1. La5O12Ti2(001) surface [C2/m], outermost layer La, subsurface 2 O: r2SCAN work function φ 3.3 eV
2. Magnéli phase O7V4(001) surface, outermost layer O, subsurface VO: r2SCAN work function φ 4.3 eV
3. AlAu4Mg(20-1) surface [C2/m], outermost layer Au, subsurface Mg: r2SCAN work function φ 4.7 eV
4. MnRuSi2Y(001) surface [I-4m2], outermost layer Si, subsurface MnRu: r2SCAN work function φ 4.8 eV